DFT results

[r2SCAN+rVV10] triclinic C₁₂H₁₂Br₄CuN₂ [P1̄]: C 2p orbital occupancy per atom = 2.8, occupied C 2p band centre relative to the VBM = -5.61 eV, Br 4p orbital occupancy per atom = 5.3, occupied Br 4p band centre relative to the VBM = -2.14 eV
[r2SCAN] rhombohedral ZrTi₂Co₉ [R3̄m]: Zr 4d orbital occupancy per atom = 3.2, normalized first moment of the occupied Zr 4d projected density of states about EF = -2.74 eV, Ti 3d orbital occupancy per atom = 2.9, normalized first moment of the occupied Ti 3d projected density of states about EF = -2.24 eV, Co 3d orbital occupancy per atom = 7.8, normalized first moment of the occupied Co 3d projected density of states about EF = -2.85 eV
[r2SCAN] LaAgZn [Imm2]: La 5d orbital occupancy per atom = 2.6, normalized first moment of the occupied La 5d projected density of states about EF = -1.90 eV, La 4f orbital occupancy per atom = 0.2, normalized first moment of the occupied La 4f projected density of states about EF = -1.36 eV, Ag 4d orbital occupancy per atom = 9.7, normalized first moment of the occupied Ag 4d projected density of states about EF = -5.17 eV
[r2SCAN] BiGaRh2S6 [P21/m]: Rh 4d orbital occupancy per atom = 7.8, occupied Rh 4d band centre relative to the VBM = -2.64 eV, S 3p orbital occupancy per atom = 4.5, occupied S 3p band centre relative to the VBM = -3.40 eV
[r2SCAN+rVV10] tetragonal ZrS₂ [I4/m]: Zr 4d orbital occupancy per atom = 2.6, S 3p orbital occupancy per atom = 4.6, occupied S 3p band centre relative to the VBM = -2.18 eV
[r2SCAN] orthorhombic Y₄NiGa₃ [Pmm2]: Y 4d orbital occupancy per atom = 2.0, normalized first moment of the occupied Y 4d projected density of states about EF = -1.62 eV, Ni 3d orbital occupancy per atom = 8.8, normalized first moment of the occupied Ni 3d projected density of states about EF = -1.81 eV, Ga 4s orbital occupancy per atom = 1.1, normalized first moment of the occupied Ga 4s projected density of states about EF = -6.34 eV
[r2SCAN] orthorhombic LiMoO₂(AsO₄) [Pna2₁]: O 2p orbital occupancy per atom = 4.8, occupied O 2p band centre relative to the VBM = -2.32 eV
[r2SCAN] monoclinic La₂PdGa₂ [C2/m]: La 5d orbital occupancy per atom = 2.0, normalized first moment of the occupied La 5d projected density of states about EF = -1.89 eV, La 4f orbital occupancy per atom = 0.1, normalized first moment of the occupied La 4f projected density of states about EF = -1.33 eV, Pd 4d orbital occupancy per atom = 9.2, normalized first moment of the occupied Pd 4d projected density of states about EF = -3.19 eV
[r2SCAN] tetragonal SrLa₃In₄ [P4/mmm]: In 5p orbital occupancy per atom = 2.1, normalized first moment of the occupied In 5p projected density of states about EF = -1.38 eV
[r2SCAN+U+rVV10] kremersite ((NH₄)₂FeCl₅·H₂O): N 2p orbital occupancy per atom = 4.2, occupied N 2p band centre relative to the VBM = -7.57 eV, H 1s orbital occupancy per atom = 0.4, occupied H 1s band centre relative to the VBM = -7.60 eV, Fe 3d orbital occupancy per atom = 5.7, occupied Fe 3d band centre relative to the VBM = -5.84 eV
[r2SCAN] orthorhombic Ca₅PdAg₂ [Pbam]: Pd 4d orbital occupancy per atom = 9.7, normalized first moment of the occupied Pd 4d projected density of states about EF = -3.16 eV, Ag 4d orbital occupancy per atom = 9.9, normalized first moment of the occupied Ag 4d projected density of states about EF = -5.02 eV
[r2SCAN] tetragonal Y₃MgRu₂ [P4/mmm]: Y 4d orbital occupancy per atom = 2.1, normalized first moment of the occupied Y 4d projected density of states about EF = -1.78 eV, Ru 4d orbital occupancy per atom = 7.5, normalized first moment of the occupied Ru 4d projected density of states about EF = -1.67 eV
[r2SCAN] monoclinic K₂CaZn₂O₄ [C2/m]: K 3p orbital occupancy per atom = 6.0, occupied K 3p band centre relative to the VBM = -12.94 eV, Zn 3d orbital occupancy per atom = 9.9, occupied Zn 3d band centre relative to the VBM = -5.11 eV, O 2p orbital occupancy per atom = 5.4, occupied O 2p band centre relative to the VBM = -1.70 eV
[r2SCAN] monoclinic HfNbFeSi₂ [C2/m]: Si 3p orbital occupancy per atom = 2.9, normalized first moment of the occupied Si 3p projected density of states about EF = -3.92 eV
[r2SCAN] orthorhombic TaFeNiRh [Pmmm]: Ta 5d orbital occupancy per atom = 4.0, normalized first moment of the occupied Ta 5d projected density of states about EF = -3.51 eV, Fe 3d orbital occupancy per atom = 6.7, normalized first moment of the occupied Fe 3d projected density of states about EF = -2.77 eV, Ni 3d orbital occupancy per atom = 8.8, normalized first moment of the occupied Ni 3d projected density of states about EF = -2.37 eV
[r2SCAN] Eu3TaO6 [R-3]: O 2p orbital occupancy per atom = 4.9, normalized first moment of the occupied O 2p projected density of states about EF = -4.80 eV
[r2SCAN] tetragonal Ni₂PdZn₄ [I4/mmm]: Ni 3d orbital occupancy per atom = 9.1, normalized first moment of the occupied Ni 3d projected density of states about EF = -1.75 eV, Pd 4d orbital occupancy per atom = 9.6, normalized first moment of the occupied Pd 4d projected density of states about EF = -3.73 eV, Zn 3d orbital occupancy per atom = 10, normalized first moment of the occupied Zn 3d projected density of states about EF = -7.40 eV
[r2SCAN+U] monoclinic Li₆NiCo(CO₃)₂(PO₄)₂ [Pm]: P 3p orbital occupancy per atom = 1.1, occupied P 3p band centre relative to the VBM = -5.77 eV, O 2p orbital occupancy per atom = 5.0, occupied O 2p band centre relative to the VBM = -3.55 eV
[r2SCAN] Sr5Cu2O8 [I4/mmm]: Cu 3d orbital occupancy per atom = 9.0, occupied Cu 3d band centre relative to the VBM = -3.16 eV, O 2p orbital occupancy per atom = 5.2, occupied O 2p band centre relative to the VBM = -1.83 eV
[r2SCAN+U] rhombohedral YPu₃O₈ [R3̄m]: O 2p orbital occupancy per atom = 4.7, normalized first moment of the occupied O 2p projected density of states about EF = -3.03 eV
[r2SCAN] orthorhombic TiTa₅Nb₆ [Immm]: Ti 3d orbital occupancy per atom = 2.7, normalized first moment of the occupied Ti 3d projected density of states about EF = -1.17 eV, Ta 5d orbital occupancy per atom = 4.0, normalized first moment of the occupied Ta 5d projected density of states about EF = -1.63 eV, Nb 4d orbital occupancy per atom = 4.3, normalized first moment of the occupied Nb 4d projected density of states about EF = -1.68 eV
[r2SCAN+rVV10] monoclinic TcI₃Br [P2₁/m]: Tc 4d orbital occupancy per atom = 5.6, occupied Tc 4d band centre relative to the VBM = -3.08 eV, I 5p orbital occupancy per atom = 5.1, occupied I 5p band centre relative to the VBM = -2.37 eV, Br 4p orbital occupancy per atom = 5.4, occupied Br 4p band centre relative to the VBM = -2.18 eV
[r2SCAN+U] hexagonal SrNiO3 [P63/mmc]: Ni 3d orbital occupancy per atom = 8.0, occupied Ni 3d band centre relative to the VBM = -3.77 eV, O 2p orbital occupancy per atom = 5.0, occupied O 2p band centre relative to the VBM = -2.41 eV
[r2SCAN+rVV10] Ca2CeN2 [R-3m]: Ce 5d orbital occupancy per atom = 1.6, normalized first moment of the occupied Ce 5d projected density of states about EF = -3.11 eV, Ce 4f orbital occupancy per atom = 1.0, normalized first moment of the occupied Ce 4f projected density of states about EF = -1.14 eV, N 2p orbital occupancy per atom = 4.3, normalized first moment of the occupied N 2p projected density of states about EF = -2.72 eV
[r2SCAN] orthorhombic Hf₅Ge₄ [Pnma]: Hf 5d orbital occupancy per atom = 3.1, normalized first moment of the occupied Hf 5d projected density of states about EF = -2.43 eV, Ge 4s orbital occupancy per atom = 1.3, normalized first moment of the occupied Ge 4s projected density of states about EF = -9.37 eV, Ge 4p orbital occupancy per atom = 3.0, normalized first moment of the occupied Ge 4p projected density of states about EF = -3.36 eV
[r2SCAN] tetragonal CaZrO₃ [I4/mcm]: Zr 4d orbital occupancy per atom = 1.8, occupied Zr 4d band centre relative to the VBM = -2.89 eV, O 2p orbital occupancy per atom = 5.1, occupied O 2p band centre relative to the VBM = -1.76 eV
[r2SCAN+rVV10] orthorhombic Cs₂RbInSb₂ [Ibam]: Cs 5p orbital occupancy per atom = 6.0, occupied Cs 5p band centre relative to the VBM = -9.65 eV, Rb 4p orbital occupancy per atom = 6.0, occupied Rb 4p band centre relative to the VBM = -12.15 eV, In 5s orbital occupancy per atom = 1.2, occupied In 5s band centre relative to the VBM = -5.14 eV
[r2SCAN] tetragonal Nb₁₄MoZn [P4/mmm]: Nb 4d orbital occupancy per atom = 4.3, normalized first moment of the occupied Nb 4d projected density of states about EF = -1.79 eV, Mo 4d orbital occupancy per atom = 5.2, normalized first moment of the occupied Mo 4d projected density of states about EF = -2.04 eV, Zn 3d orbital occupancy per atom = 9.9, normalized first moment of the occupied Zn 3d projected density of states about EF = -7.19 eV
[r2SCAN+U] Na3GdMn3O3(AsO4)3 [P63/m]: As 4s orbital occupancy per atom = 0.5, occupied As 4s band centre relative to the VBM = -9.73 eV, As 4p orbital occupancy per atom = 1.2, occupied As 4p band centre relative to the VBM = -6.07 eV, O 2p orbital occupancy per atom = 5.0, occupied O 2p band centre relative to the VBM = -3.68 eV
[r2SCAN] monoclinic ordered Y₂Ga₀.₅Al₀.₅ [C2/c]: Y 4d orbital occupancy per atom = 2.0, normalized first moment of the occupied Y 4d projected density of states about EF = -1.25 eV, Ga 4s orbital occupancy per atom = 1.1, normalized first moment of the occupied Ga 4s projected density of states about EF = -6.21 eV, Ga 4p orbital occupancy per atom = 2.5, normalized first moment of the occupied Ga 4p projected density of states about EF = -1.66 eV
[r2SCAN] tetragonal YMo₂Si₂C [P4/mmm]: Y 4d orbital occupancy per atom = 2.0, normalized first moment of the occupied Y 4d projected density of states about EF = -3.21 eV, Mo 4d orbital occupancy per atom = 5.3, normalized first moment of the occupied Mo 4d projected density of states about EF = -3.18 eV, Si 3p orbital occupancy per atom = 2.8, normalized first moment of the occupied Si 3p projected density of states about EF = -3.78 eV
[r2SCAN] TlEr2Cu3S5 [Cmcm]: S 3p orbital occupancy per atom = 4.8, occupied S 3p band centre relative to the VBM = -3.53 eV